DFT results

## metal-ferroelectric-metal stack of (111)-oriented Pca2_1 Hf₀.₅Zr₀.₅O₂ and Pt(111) electrodes at zero bias, 6 cation planes thick, ordered alloy, fcc Pt strained to fit the film, abrupt single-domain model, polarization counted from cubic fluorite, with Nb in place of all the outermost cations and 1/2 O added for each outermost cation at its top interface, polarized toward the top interface
LDA on r2SCAN+rVV10 geometries results
remark: not checked against measurements; an electrode reconstructed; rough, as the potential in the film isn't linear; the film became distorted at an interface
out-of-plane electric field E_z inside the film (negative if antiparallel to P): -3.2 MV/cm

## wurtzite-type AlN(0001) layer contacted on both sides by grounded TaC(110) electrodes, t_FE = 8 cation layers, TaC (rock salt) strained to the FE, abrupt interfaces, single domain
TASK on r2SCAN+rVV10 geometries results
remark: not checked against measurements; an electrode reconstructed
out-of-plane electric field E_z inside the film (negative if antiparallel to P): -0.5 MV/cm

## a shorted capacitor of tetragonal (P4mm) PbTiO3 (001) between Co-ended CoAl(001) electrodes, 16 cation planes thick, ending in TiO2 below and PbO above, CsCl-type CoAl strained to fit the film, abrupt single-domain model, polarized away from the top interface
LDA on r2SCAN+rVV10 geometries results
remark: not checked against measurements; sensitive to spin; carriers spilled into the film in r2SCAN+rVV10, so barriers and fields reflect a pinned band edge, not the interface
out-of-plane electric field E_z inside the film (negative if antiparallel to P): -2.8 MV/cm

## a shorted capacitor of wurtzite Ga0.67Sc0.33N (0001) between W(110) electrodes, 8 cation planes thick, ordered alloy with zigzag chains of the rarer cation, bcc W strained to fit the film, single domain
r2SCAN+rVV10 results
remark: not checked against measurements; an interface reacted
out-of-plane electric field E_z inside the film (negative if antiparallel to P): 3.7 MV/cm

## a shorted capacitor of polar (Pca21) HfO2 (111) between Ru(0001) electrodes, 6 cation planes thick, hcp Ru strained to fit the film, abrupt single-domain model, polarization counted from cubic fluorite, with 1/2 N added for each outermost cation at its top interface, polarized away from the top interface
RPBE on r2SCAN+rVV10 geometries results
remark: not checked against measurements
out-of-plane electric field E_z inside the film (negative if antiparallel to P): -1.1 MV/cm

## shorted FeCAP made of (001)-oriented Pca21 Hf₀.₅Zr₀.₅O₂ and (111)-oriented, titanium-terminated TiN electrodes, t_FE = 10 cation layers, ordered cations, B1-TiN strained to the FE lattice, abrupt monodomain model, P vs. cubic fluorite
PBEsol on r2SCAN+rVV10 geometries results
remark: not checked against measurements; the film became distorted at an interface
out-of-plane electric field E_z inside the film (negative if antiparallel to P): -1.9 MV/cm

## metal-ferroelectric-metal stack of (001)-oriented Pca2_1 Hf₀.₅Zr₀.₅O₂ and Si-terminated CoSi₂(001) at zero bias, 8 cation planes thick, ordered alloy, fluorite-type CoSi2 strained to fit the film, abrupt single-domain model, polarization counted from cubic fluorite, with 1/2 O removed for each outermost cation at its top interface, polarized away from the top interface
PBEsol on r2SCAN+rVV10 geometries results
remark: not checked against measurements; the electrode is strained by up to 5.1%
out-of-plane electric field E_z inside the film (negative if antiparallel to P): -0.7 MV/cm

## a shorted capacitor of polar (Pca21) Hf0.5Zr0.5O2 (001) between W(110) electrodes, 8 cation planes thick, ordered alloy, bcc W strained to fit the film, abrupt single-domain model, polarization counted from cubic fluorite, with Nb in place of the metal of the electrode's first plane at its top interface, polarized away from the top interface
LDA on r2SCAN+rVV10 geometries results
remark: not checked against measurements
out-of-plane electric field E_z inside the film (negative if antiparallel to P): 4.4 MV/cm

## (0001)-oriented wurtzite Al₀.₆₇Sc₀.₃₃N between short-circuited titanium-terminated TiN(111) electrodes, 8 cation planes thick, ordered alloy with zigzag chains of the rarer cation, rock-salt TiN strained to fit the film, abrupt single-domain model, with Sc in place of all the outermost cations at its top interface, polarized away from the top interface
RPBE on r2SCAN+rVV10 geometries results
remark: not checked against measurements; the electrode is strained by up to 5.6%; carriers spilled into the film in r2SCAN+rVV10, so barriers and fields reflect a pinned band edge, not the interface
out-of-plane electric field E_z inside the film (negative if antiparallel to P): 13.1 MV/cm

## polar Pca2_1 Hf₀.₅Zr₀.₅O₂(111) slab between the (0001) faces of two ruthenium electrodes shorted together, 6 cation planes thick, ordered alloy, hcp Ru strained to fit the film, abrupt single-domain model, polarization counted from cubic fluorite, with Sc in place of all the outermost cations and 1/2 O removed for each outermost cation at its top interface, polarized toward the top interface
TASK on r2SCAN+rVV10 geometries results
remark: not checked against measurements
out-of-plane electric field E_z inside the film (negative if antiparallel to P): 2.3 MV/cm

## short-circuited Ir(001)/PbTiO₃(001)/Ir(001) capacitor with a tetragonal P4mm film, 16 cation planes thick, ending in TiO₂ below and PbO above, fcc Ir strained to fit the film, abrupt single-domain model, polarized toward the top interface
TASK on r2SCAN+rVV10 geometries results
remark: not checked against measurements
out-of-plane electric field E_z inside the film (negative if antiparallel to P): 0.7 MV/cm

## shorted FeCAP made of (001)-oriented Pca21 Hf₀.₅Zr₀.₅O₂ and (100)-oriented, oxygen-terminated IrO₂ electrodes, 8 cation planes thick, ordered alloy, rutile IrO2 strained to fit the film, abrupt single-domain model, polarization counted from cubic fluorite, with 1/2 O removed for each outermost cation at its top interface, polarized toward the top interface
PBEsol on r2SCAN+rVV10 geometries results
remark: not checked against measurements; an electrode reconstructed; the film became distorted at an interface
out-of-plane electric field E_z inside the film (negative if antiparallel to P): -9.7 MV/cm